Au2Zr8InMg (I4/mmm)
functional: MACE-MPA-0 (machine-learned potential)
volume: 22 Å³/atom

tetragonal antiperovskite Li2HOCl
functional: MS1
hole mass (harmonic mean over directions): 1.424 m_e

Hg2Cd2BeTe5 (P1)
functional: WC
remark: doubtful: it includes the strain energy of another functional's geometry
energy of mixing from BeCd4Te5 and BeHg4Te5 in the I-4 structure: 1.640 meV/atom

HfIn2O5 (Cmcm)
functional: DFT (r2SCAN)
remark: without LO-TO splitting
highest zone-center phonon frequency: 758 cm-1

BeMg3Se4 (P-43m)
functional: SOGGA
volume: 23 Å³/atom

Sr6PtAg (Amm2)
functional: PET-OMat-S (machine-learned potential)
volume: 41 Å³/atom

In3B2P2Sb3 (R3m)
functional: r2SCAN+SOC
theoretical band gap: 0.0 eV

GaInB2As3Sb (Cm)
functional: DFT-PBEsol
volume: 20 Å³/atom

MoN2F4 (P-1)
functional: r2SCAN+rVV10
lattice constant a: 3.263 Å
lattice constant b: 4.481 Å
lattice constant c: 7.574 Å
density: 3.029 g/cm³
mean distance to the nearest neighbour: 1.686 Å
shortest distance from F to its first shell of neighbours: 1.874 Å

Hf3Ca2O8 (C2/m), [100], [010] shear strain component = +0.75%
functional: TPSSh
theoretical smallest direct gap: 5.411 eV

zinc selenide (P42/mnm)
functional: hybrid DFT (HSE06)
theoretical band gap: 2.5 eV
measured: ZnSe (zincblende, F-43m): band gap 2.7 eV (298 K)

IrCuK2H6 (P-3m1), biaxial ε_∥ = -0.5%, (0001) plane
functional: DFT (r2SCAN)
energy relative to the unstrained cell: 0.123 meV/atom
mean in-plane stress, positive in tension: -0.297 GPa

InAg2BS4 (I-4), +3% (001) biaxial strain, out-of-plane dimension fixed
functional: r2SCAN+D3(BJ)
remark: without LO-TO splitting
highest zone-center phonon frequency: 566 cm-1

PdPtTi4 (P4/mmm)
functional: PET-OMat-S (machine-learned potential)
remark: without LO-TO splitting
highest zone-center phonon frequency: 311 cm-1

FeHfS2 (P-31m)
functional: hybrid DFT (HSE06)
remark: not the ground state
theoretical band gap: 0.0 eV

15R-zinc sulfide (R3m), under uniaxial strain of +3.6% in the [11-20] direction, other dimensions fixed
functional: HSE12s
theoretical band gap: 3.4 eV
measured: unstrained ZnS (zinc blende, F-43m): band gap 3.7 eV